DFT results

1. CsKPb2O3 (space group #198), temperature: 300, mass of: K, mass: 132.9: Boltzmann equation in PET-MAD, on a structure that the potential relaxed and DFT didn't, with K's mass set to 132.9 mean width of the phonons, as a share of their frequency, at 300 K by the Boltzmann equation in a learned potential, with one element's mass changed 19.47 %
2. Mn2AlHfSiN5 (space group P21), temperature: 300, grain: 20, mass of: Hf, mass: 40.0: Boltzmann equation in PET-OMat, on a structure that the potential relaxed and DFT didn't, with Hf's mass set to 40 mean width of the phonons, as a share of their frequency, at 300 K by the Boltzmann equation in a learned potential, with one element's mass changed 0.92 %, share of the lattice thermal conductivity that is tunnelling between modes at 300 K by the Boltzmann equation in a learned potential, with one element's mass changed 1.84 %, share of the heat-carrying phonons' scattering that is by four-phonon collisions at 300 K by the Boltzmann equation in a learned potential, with one element's mass changed 5.2 %, free path beyond which half of the heat is carried at 300 K by the Boltzmann equation in a learned potential, with one element's mass changed 100.5 nm
3. Rb2CuVO4 (space group C2/m), temperature: 300, mass of: Rb, mass: 132.9: Boltzmann equation in PET-MAD, on a structure that the potential relaxed and DFT didn't, with Rb's mass set to 132.9 mean width of the phonons, as a share of their frequency, at 300 K by the Boltzmann equation in a learned potential, with one element's mass changed 17.6 %